First-principles data

## In-Ga-Zn oxide (amorphous, 2:1:3 metal atomic ratio), hydroxyl's O at interstitial H (charge +1)
HSE06 ΔSCF on r²SCAN geometries results
remark: a learned potential made the glass; some sites include a lasting rearrangement of the glass
1σ spread of the O 1s core-level binding-energy shift over 29 sites: 0.39 eV

## In-Ga-Zn oxide (amorphous, 3:2:1 metal atomic ratio), O atom (of those within 4 Å) whose 1s level changes most at interstitial H (charge -1)
r²SCAN ΔSCF results
remark: not checked against measurements; a learned potential made the glass; some sites aren't minima in HSE06; some sites include a lasting rearrangement of the glass; most sites probably have a lower form
1σ spread of the O 1s core-level binding-energy shift over 32 sites: 0.39 eV